{"formula": "tetragonal Ta3W4GeSi13", "sg": "I4mm, #107", "xc": "r2SCAN+rVV10", "shear elastic modulus [GPa]": 185, "E-modulus [GPa]": 432}